Simulation summary

* monoclinic HgCd$_3$S$_3$Se in Cm, (010) surface plane, 10.4 Å film: HSE06 calculated smallest direct gap 2.206 eV
* monoclinic lanthanum orthoantimonate (LaSbO$_4$) in C2/c, (001) surface plane, 8.2 Å film: HISS calculated smallest direct gap 4.652 eV
* SrCl4 in P-1: PBEsol+D3(BJ) calculated smallest direct gap 2.754 eV
* tetragonal Zr$_2$SrBaO$_6$ in I$\bar{4}$2m, (100) surface plane, 8.7 Å film: PBEsol calculated smallest direct gap 3.669 eV